Calculated properties

According to r²SCAN shifted to the HSE06 gap, PuLaRb$_{2}$O$_{6}$ (space group Fm$\bar{3}$m) has a refractive index at long wavelengths of 2.11, an electronic permittivity of 4.46, a refractive index at 589 nm of 2.22, a Abbe number of 12, an onset of direct absorption at 1 per μm of 3.38 eV and a theoretical onset above band gap of 0.12 eV.
At the r²SCAN shifted to the HSE06 gap level, K2PbRh2O6 (space group C2/m) shows a refractive index at long wavelengths of 2.38, an electronic permittivity of 5.68, a refractive index at 589 nm of 2.66, a birefringence at long wavelengths of 0.597, a birefringence at 589 nm of 0.899 and an onset of direct absorption at 1 per μm of 2.75 eV.
At the r²SCAN+rVV10 shifted to the HSE06 gap level, Tl2Ac2Ti3O10 (space group I4/mmm) shows a refractive index at long wavelengths of 2.28, an electronic permittivity of 5.21, a refractive index at 589 nm of 2.36, a birefringence at long wavelengths of 0.028, a birefringence at 589 nm of 0.020 and a Abbe number of 22.
According to r²SCAN+rVV10 shifted to the HSE06 gap, SnInTe$_{3}$ (space group P$\bar{3}$1m) has a refractive index at long wavelengths of 3.51, an electronic permittivity of 12.3, a refractive index at 589 nm of 4.43, a birefringence at long wavelengths of 0.518, a birefringence at 589 nm of 1.839 and an onset of direct absorption at 1 per μm of 1.26 eV.
At the r²SCAN+rVV10 shifted to the HSE06 gap level, Rb3AgTe2 (space group R-3c) shows a refractive index at long wavelengths of 1.99, an electronic permittivity of 3.94, a refractive index at 589 nm of 2.12, a birefringence at long wavelengths of 0.269, a birefringence at 589 nm of 0.351 and a Abbe number of 9.3.
At the r²SCAN+U shifted to the HSE06 gap level, NbMnBa$_{2}$O$_{6}$ (space group Pnma) shows a refractive index at long wavelengths of 2.22, an electronic permittivity of 4.93, a refractive index at 589 nm of 2.33, a birefringence at long wavelengths of 0.028, a birefringence at 589 nm of 0.039 and a Abbe number of 12.
At the r²SCAN+rVV10 shifted to the HSE06 gap level, InAtBr (space group Cm) shows a refractive index at long wavelengths of 2.27, an electronic permittivity of 5.14, a refractive index at 589 nm of 2.45, a birefringence at long wavelengths of 0.328, a birefringence at 589 nm of 0.463 and a Abbe number of 7.9.
According to r²SCAN+rVV10 shifted to the HSE06 gap, C$_{13}$H$_{11}$BrF$_{3}$NO$_{4}$ (space group P$\bar{1}$) has a refractive index at long wavelengths of 1.68, an electronic permittivity of 2.81, a refractive index at 589 nm of 1.71, a birefringence at long wavelengths of 0.243, a birefringence at 589 nm of 0.274 and a Abbe number of 26.
According to r²SCAN+rVV10 shifted to the HSE06 gap, AgBrF$_{5}$ (space group P$\bar{1}$) has a refractive index at long wavelengths of 2.07, an electronic permittivity of 4.29, a refractive index at 589 nm of 2.50, a birefringence at long wavelengths of 0.848, a birefringence at 589 nm of 1.651 and an onset of direct absorption at 1 per μm of 2.54 eV.
At the r²SCAN shifted to the HSE06 gap level, strontium tantalum oxynitride (space group Cc) shows a refractive index at long wavelengths of 2.40, an electronic permittivity of 5.75, a refractive index at 589 nm of 2.57, a birefringence at long wavelengths of 0.290, a birefringence at 589 nm of 0.426 and an onset of direct absorption at 1 per μm of 2.50 eV.
At the r²SCAN+rVV10 shifted to the HSE06 gap level, Au$_{2}$NaCs$_{3}$As$_{2}$ (space group Pm) shows a refractive index at long wavelengths of 2.75, an electronic permittivity of 7.57, a refractive index at 589 nm of 3.63, a birefringence at long wavelengths of 0.524, a birefringence at 589 nm of 1.426 and an onset of direct absorption at 1 per μm of 1.44 eV.
At the r²SCAN shifted to the HSE06 gap level, Ba(AsF3)(AsF6)2 (space group P212121) shows a refractive index at long wavelengths of 1.43, an electronic permittivity of 2.04, a refractive index at 589 nm of 1.44, a birefringence at long wavelengths of 0.007, a birefringence at 589 nm of 0.008 and a Abbe number of 75.
According to r²SCAN+rVV10 shifted to the HSE06 gap, SnInNaSe$_{4}$ (space group I$\bar{4}$) has a refractive index at long wavelengths of 2.37, an electronic permittivity of 5.63, a refractive index at 589 nm of 2.58, a birefringence at long wavelengths of 0.171, a birefringence at 589 nm of 0.178 and an onset of direct absorption at 1 per μm of 2.56 eV.
At the r²SCAN+rVV10 shifted to the HSE06 gap level, BiMg$_{3}$Sb (space group P3m1) shows a refractive index at long wavelengths of 3.66, an electronic permittivity of 13.4, a refractive index at 589 nm of 4.63, a birefringence at long wavelengths of 0.240, a birefringence at 589 nm of 0.401 and an onset of direct absorption at 1 per μm of 1.38 eV.
At the r²SCAN+rVV10 shifted to the HSE06 gap level, Bi$_{2}$Ba$_{6}$AsP (space group P2$_{1}$/c) shows a refractive index at long wavelengths of 2.87, an electronic permittivity of 8.21, a refractive index at 589 nm of 3.98, a birefringence at long wavelengths of 0.103, a birefringence at 589 nm of 0.353 and an onset of direct absorption at 1 per μm of 1.37 eV.
According to r²SCAN+rVV10 shifted to the HSE06 gap, PuLa$_{2}$Na$_{3}$Se$_{6}$ (space group C2/m) has a refractive index at long wavelengths of 2.22, an electronic permittivity of 4.94, a refractive index at 589 nm of 2.32, a birefringence at long wavelengths of 0.140, a birefringence at 589 nm of 0.171 and an onset of direct absorption at 1 per μm of 2.96 eV.
At the r²SCAN shifted to the HSE06 gap+SOC level, K$_{2}$BiI$_{5}$O$_{15}$ (space group Aem2) shows a refractive index at long wavelengths of 2.00, an electronic permittivity of 3.98, a refractive index at 589 nm of 2.06, a birefringence at long wavelengths of 0.040, a birefringence at 589 nm of 0.047 and a Abbe number of 21.
At the r²SCAN+rVV10 shifted to the HSE06 gap level, SrYAuTe2Se (space group Cmcm) shows a refractive index at long wavelengths of 2.94, an electronic permittivity of 8.67, a refractive index at 589 nm of 3.48, a birefringence at long wavelengths of 0.072, a birefringence at 589 nm of 0.253 and an onset of direct absorption at 1 per μm of 1.87 eV.
According to r²SCAN+U+rVV10 shifted to the HSE06 gap, MnRbSbI$_{6}$ (space group P312) has a refractive index at long wavelengths of 2.24, an electronic permittivity of 5.03, a refractive index at 589 nm of 2.45, a birefringence at long wavelengths of 0.081, a birefringence at 589 nm of 0.128 and a Abbe number of 6.8.
According to r²SCAN shifted to the HSE06 gap, Ni$_{3}$GeS$_{4}$ (space group C2) has a refractive index at long wavelengths of 4.51, an electronic permittivity of 20.4, a refractive index at 589 nm of 2.53, a birefringence at long wavelengths of 0.558, a birefringence at 589 nm of 1.339 and an onset of direct absorption at 1 per μm of 1.06 eV.
At the r²SCAN shifted to the HSE06 gap level, FrGeF$_{5}$ (space group Imma) shows a refractive index at long wavelengths of 1.44, an electronic permittivity of 2.08, a refractive index at 589 nm of 1.45, a birefringence at long wavelengths of 0.010, a birefringence at 589 nm of 0.011 and a Abbe number of 91.
According to r²SCAN+rVV10 shifted to the HSE06 gap, Ra$_{2}$PBr (space group R$\bar{3}$m) has a refractive index at long wavelengths of 2.29, an electronic permittivity of 5.25, a refractive index at 589 nm of 2.65, a birefringence at long wavelengths of 0.025, a birefringence at 589 nm of 0.122 and an onset of direct absorption at 1 per μm of 1.95 eV.
According to r²SCAN+rVV10 shifted to the HSE06 gap, C$_{14}$H$_{14}$Cl$_{2}$HgN$_{2}$O (space group P$\bar{1}$) has a refractive index at long wavelengths of 1.91, an electronic permittivity of 3.65, a refractive index at 589 nm of 2.06, a birefringence at long wavelengths of 0.562, a birefringence at 589 nm of 0.844 and an onset of direct absorption at 1 per μm of 2.84 eV.
At the r²SCAN+rVV10 shifted to the HSE06 gap level, ULiI$_{4}$Cl$_{2}$ (space group C2) shows a refractive index at long wavelengths of 2.21, an electronic permittivity of 4.87, a refractive index at 589 nm of 2.63, a birefringence at long wavelengths of 0.312, a birefringence at 589 nm of 0.760 and an onset of direct absorption at 1 per μm of 1.75 eV.